Task: estimate the DLPNO-CCSD(T)/CBS//B3LYP-D4 plus ωB97M-V/SMD solvation result for the aqueous cleavage of the Si-O bond of Si(OH)3-OH by acid hydrolysis with H3O⁺ (2 further explicit waters, etchant at 1 mol/L, associative path) (remark: this method missed its lab check; the change with temperature is unreliable; probably too high, as the hydronium must stay beside the bond).
Answer: log10 of the reaction rate per bond in 1/s from the Eyring equation at 80 °C with 1 M etchant 2.5 and log10 of the reaction rate per bond in 1/s from the Eyring equation at 160 °C with 1 M etchant 3.0

Task: estimate the r2SCAN with a full core hole result for an O atom (neighbours Zn at 1.99 Å (which has 4 O), In at 2.13 Å (5 O), In at 2.14 Å (5 O), In at 2.15 Å (5 O); 2.81 Å from the defect) at an O vacancy (charge +2; the missing O was bonded to 3 In and 1 Zn; nearest metals In at 2.0 Å, Zn at 2.2 Å, In at 2.4 Å, In at 2.5 Å and In at 3.5 Å) in amorphous InZnO_x (In/Zn = 1/1) (broadening = 1 eV, energy calibrated to expt. ZnO peak) (remark: such values missed their lab check; a learned potential made the glass).
Answer: O K-edge absorption onset at a cross section of 0.25 Mb 532.16 eV, intensity-weighted mean energy of the O K-edge absorption (528–548 eV) 538.17 eV, E$_{peak}$ (O K-edge XAS, peak 1 of 2) 533.5 eV and photon energy of O K-edge absorption peak 2 of 2 535.6 eV

Task: estimate the r2SCAN meta-GGA result for an In atom (bonded to 5 O; 2.86 Å from the defect) at an O vacancy (charge +2; the missing O was bonded to 2 In and 1 Zn; nearest metals Zn at 2.3 Å, In at 2.5 Å, In at 2.9 Å, Zn at 3.2 Å and In at 3.2 Å) in amorphous InZnO_x (In/Zn = 5/1) (remark: not checked against measurements; a learned potential made the glass; without the cell's charged background, about 0.2 eV higher per unit of positive charge; with the core hole its sign may differ).
Answer: In 1s BE shift (initial state only) vs. mean In BE of the defect-free film 0.15 eV and initial-state In 1s core-level binding energy shift relative to the same atom in the defect-free structure 0.27 eV

Q: What does r2SCAN meta-GGA give for Y at the coincidence boundary between Mo (110) and TiN (001) (A = 0.84 nm² per solute, coincidence lattice of 12:10 surface meshes, azimuthal rotation 26.2°, TiN strained by -1.9% and -4.1%) (remark: not checked against measurements; an idealized interface, with no sites tried inside the TiN)?
A: The solute segregation energy to the lowest-energy site from a substitutional site in bulk Mo (negative if bound) is -1.69 eV.

Q: What does RPBE give for a regular Si-N bond near the interface of Si3N4 on Si(001) (1.8 Å into the amorphous Si3N4 from interface 1, total charge 0, reaction: among the atoms of Si-N + H2, a step that breaks H-H and forms Si-H, Si-H and N-H) (remark: one path at one site in one model; a more direct path may be much lower; not checked against measurements)?
A: The E$_{a}$ (forward) is 1.52 eV and the reverse barrier is 0.51 eV.

Task: estimate the HSEsol result for an Al$_\text{Si}$-Al$_\text{Si}$ pair in beta-SiC (most stable geometry for each charge state) (remark: not checked against measurements).
Answer: algebraically smallest eigenvalue of P$_{ij}$, the elastic dipole tensor, in the -1 charge state with E$_{F}$ at the valence-band edge (positive if the crystal expands) 4.0 eV, middle principal elastic dipole moment at charge -1, Fermi level at VBM (sign convention: positive expands the crystal) 14.2 eV and largest principal value of the elastic dipole tensor in charge state -1 with the Fermi level at the VBM (positive for lattice expansion) 14.4 eV

Q: What does r2SCAN+rVV10 give for the band of the C-H stretch of CH3 bonded to N (the 2nd highest in wavenumber of 3 such; 2 modes per cell) at the reacting site after the step SiMe3(NMe2) → SiMe3* + NMe2* on pristine MgO(100) (1.4 nm² surface cell) (remark: not checked against measurements; the product may have lower forms)?
A: The out-of-plane IR intensity per cell is 160 km/mol.

Task: estimate the HSE06 hybrid DFT result for a Ge$_\text{La}$-Al$_\text{La}$ pair in hexagonal La$_{2}$O$_{3}$ (charge 0, spin 1/2, about C1 symmetry, nucleus: Al with 4 O at 1.77 to 1.86 Å, part of the defect, 3.21 Å from the atom with the most spin) (remark: this charge is never the stable one).
Answer: aluminum-27 nuclear quadrupole coupling eQV_zz/h 11.1 MHz, EFG asymmetry (V$_{xx}$ − V$_{yy}$)/V$_{zz}$ 0.42, integrated spin magnetization in the atom's Voronoi volume 0.005 electrons, local s-channel spin population (PAW-sphere projection) 0.001 electrons, PAW-sphere p spin population of the atom 0.003 electrons and N$_{d}$↑ − N$_{d}$↓ in the atom's PAW sphere 0.001 electrons

Q: What does HSE06 hybrid DFT give for a N$_\text{As}$-Cu$_\text{Ga}$ pair in zinc blende GaAs [No. 216] (most stable geometry for each charge state)?
A: The relaxation volume ΔV$_{rel}$ of the -1 charge state, Fermi energy at the valence band edge is -33.9 Å³, the relaxation volume at charge -1, Fermi level at the bottom of the conduction band is -52.8 Å³, the min. slope of formation energy vs. (001) biaxial tensile strain across orientational variants of the defect, q = -1, E$_{F}$ = VBM is 161 meV/%, the maximum dE_f/dε over defect orientations for biaxial tensile strain in the (001) plane, q = -1, E$_{F}$ at the VBM is 204 meV/%, the strain sensitivity of the defect formation energy under [110] uniaxial tensile stress, signed minimum over orientations (q = -1, Fermi level at VBM) is 61 meV/% and the strain coefficient of the formation energy (tension positive) for uniaxial loading along [110] with free lateral relaxation, most positive over orientations, charge -1, Fermi level at E$_{V}$ is 139 meV/%.

Q: What does r2SCAN+rVV10 give for a surface Ru atom (bonded to O and 9 Ru, and to N of the adsorbate; 1.0 Å below the adsorbate-free surface's top heavy atom; one of 2 alike) beside intact adsorbed Mo(NtBu)2(NMe2)2 on Ru(0001), with a quarter layer of O in hcp hollows (2×2) (coverage 0.57 per nm²)?
A: The Ru–O bond length is 2.03 Å, the lower end of the Ru–Ru bond-length range is 2.52 Å, the maximum bond distance r$_{max}$(Ru–Ru) is 2.88 Å and the distance from surface Ru to the bonded N atom of the adsorbate is 2.24 Å.

Q: What does r2SCAN meta-GGA give for a Ga atom (bonded to 4 O; 2.97 Å from the defect) at an O vacancy (charge 0; the missing O was bonded to 3 Ga; nearest metals Ga at 2.1 Å, Ga at 2.1 Å, Ga at 2.3 Å, Ga at 3.0 Å and Ga at 3.2 Å) in Ga$_{2}$O$_{3}$ with an amorphous structure (remark: not checked against measurements; a learned potential made the glass; with the core hole its sign may differ)?
A: The Ga 1s BE shift (initial state only) vs. mean Ga BE of the defect-free film is 0.27 eV and the initial-state Ga 1s core-level binding energy shift relative to the same atom in the defect-free structure is -0.21 eV.

Q: What does rev-vdW-DF2//r2SCAN+rVV10 give for the reaction H2S(g) → SH* + H* (dissociative adsorption) at neighbouring atoms of two dimers in one row (bare Si and bare Si) on 2×1-reconstructed clean Si(001) (2.36 nm² supercell) (remark: not checked against measurements)?
A: The adsorption energy prior to reaction, negative for binding is -0.92 eV.

Task: estimate the DD-RSH-CAM result for P on Y's site in rhombohedral YOF [R-3m].
Answer: lower end of the stable charge-state range -2 e

Q: What does r2SCAN+rVV10 on rev-vdW-DF2 geometries give for an ordered monolayer of the amine C8H19N (R-NH2 → RNH2*, R = octyl) on clean rhodium (111) surface (surface density 4.6 molecules per nm², 2 in each cell) (remark: this kind of calculation missed its lab check; such changes were mostly too negative)?
A: The work function shift ΔΦ on coating is -3.15 eV.

Q: What does r2SCAN meta-GGA give for an O atom (bonded to 2 In and 1 Ga; 3.24 Å from the defect) at an O vacancy (charge 0; the missing O was bonded to 3 In; nearest metals In at 1.7 Å, In at 2.0 Å, In at 2.3 Å, Ga at 3.0 Å and Ga at 3.5 Å) in a-In–Ga–Zn–O with cation ratio In:Ga:Zn = 3:2:1 (remark: not checked against measurements; a learned potential made the glass; with the core hole its sign may differ)?
A: The O 1s BE shift (initial state only) vs. mean O BE of the defect-free film is -0.02 eV and the initial-state O 1s core-level binding energy shift relative to the same atom in the defect-free structure is 0.20 eV.

Q: What does LAK on r2SCAN geometries give for mercury-doped InP (F-43m) with a dopant concentration of 6.1×10²⁰ atoms/cm³ (3.12% of the indium replaced) (regular array of uncharged dopant atoms, r2SCAN+rVV10-optimized cell of the undoped host, spin-orbit effects omitted) (remark: not checked against measurements)?
A: The zone-folding-corrected Fermi velocity ratio v$_{F}$(doped)/v$_{F}$(undoped band) is 0.98, the retained spectral weight (unfolded band, Fermi surface) is 82 %, the fraction of the band's weight on mercury at the Fermi surface is 6.0 % and the projected weight of the undoped band on the atom to be replaced, at the Fermi surface is 0.8 %.

Q: What does r2SCAN+rVV10 give for the reaction Ge-Se + NH3 → Ge-NH2 + H-Se of one molecule with one Ge-Se bond in amorphous-phase GeSe (at a typical Ge–Se–Ge linkage of 98°, breaking bond 2.4 Å, target Ge bonded to 4 Se, leaving Se to 2 Ge) (remark: barely checked against measurements; a learned potential made the glass; probably about 0.2 eV too low, to judge by coupled cluster on molecules; a higher saddle may lie on the way)?
A: The ΔE‡ (relative to the separated gas molecule and glass) is 1.63 eV.

Q: What does RPBE//rev-vdW-DF2 give for the carbon-depositing step CC(O)CHC(O)O* → OC(O)CHCO* + C* on the (111) face of platinum (remark: not checked against measurements)?
A: The reaction energy with each species adsorbed separately is -0.61 eV.

Task: estimate the HSE06 hybrid DFT result for Si-doped polar orthorhombic Hf$_{0.25}$Zr$_{0.75}$O$_{2}$ (Pca2₁) with Si on 6.25% of cation sites (fully relaxed (zero stress), one Zr$_{23}$Hf$_{7}$Si$_{2}$O$_{64}$ SQS realization, single ferroelectric domain, Voigt axes 1 ∥ long lattice vector and 3 ∥ P counted from fluorite) (remark: not checked against measurements; the polar phase is strongly distorted; a more distorted form of the stress-free polar phase is lower).
Answer: C11 233 GPa, C22 386 GPa, C33 365 GPa, C23 134 GPa, C13 51 GPa and C12 107 GPa

Task: estimate the RPBE//rev-vdW-DF2 result for the reaction Al(CH$_{3}$)$_{3}$* → Al(CH$_{3}$)$_{2}$* + CH$_{3}$* on Al/Co-terminated CoAl(110) precovered with 3.3 CH$_{2}$CHCH$_{2}$ per nm² (supercell area of 0.91 nm²) (remark: only an estimate, as no saddle converged; DFT didn't follow the whole path; the clean surface's value is doubtful).
Answer: transition-state destabilization relative to the clean surface, both energies referenced to the gas (positive = less stable) 1.38 eV

Task: estimate the optB88-vdW//rev-vdW-DF2 result for MoF5 adsorbed on Si-terminated tetragonal MoSi2(112) precovered with 14.5 F per nm² (1.24 nm² cell) (remark: the same calculation in rev-vdW-DF2 missed its lab check on clean surfaces; the surface itself rearranges; the layer rearranges into a lower form than its reference; an adsorbed state may be short-lived; it may split as it lands; the layer has a lower arrangement that the search missed; may include a further rebuilding of the surface; it binds differently on the clean surface).
Answer: change in adsorption energy relative to the clean surface (positive = weaker binding) 1.93 eV

Q: What does HSE06 hybrid DFT give for La on Zr's site next to Y on Hf's site in HfZrO4 [Pc] (polar orthorhombic phase, Hf and Zr in alternate (001) planes, charge -1, spin 1/2, about C1 symmetry, nucleus: Hf with 7 O at 2.02 to 2.27 Å, 4.01 Å from the atom with the most spin) (remark: this charge is never the stable one)?
A: The integrated spin magnetization in the atom's Voronoi volume is 0.007 electrons, the PAW-sphere p spin population of the atom is 0.002 electrons and the N$_{d}$↑ − N$_{d}$↓ in the atom's PAW sphere is 0.003 electrons.

Q: What does r2SCAN meta-GGA give for the recoil ejection of SO2 from the surface of monolayer MoS$_{2}$ with 5.7 O per nm² added (outward-normal kick to the whole SO$_{2}$ group, 2 S-O and 1 S-Mo bonds to the surface, S 1.18 Å below the highest atom, 1.40 nm² cell, 0 K)?
A: The average QTAIM charge of the O atoms directly bonded to it before the impulse is -1.22 e.

Q: What does harmonic transition-state theory on optB88-vdW//rev-vdW-DF2 give for HCOOH(ad) → CHOH(ad) + O(ad) on EtCp/Mo(110) (EtCp precoverage 2.3 × 10¹⁴ cm⁻²) (supercell area of 1.75 nm²) (remark: the same calculation in rev-vdW-DF2 missed its lab check on clean surfaces' barriers; any barrier to entering the layer is left out)?
A: The log₁₀ of the reaction probability per gas-surface collision at 300 °C, without blocking by the layer is 0.0.